Calculated properties

- Sc2RuBiO6 in R3, +1.5% biaxial strain in the (0001) plane, other dimensions held: MACE-MPA-0 (machine-learned potential) elastic strain energy 5.505 meV per atom, half-trace of the in-plane stress tensor (compression negative) 4.416 GPa
- ordered In<sub>0.75</sub>Ga<sub>0.25</sub>N in P3m1, No. 156, under biaxial strain of +1% in the (0001) plane: PBEsol elastic strain energy 2.208 meV per atom, half-trace of the in-plane stress tensor (compression negative) 2.564 GPa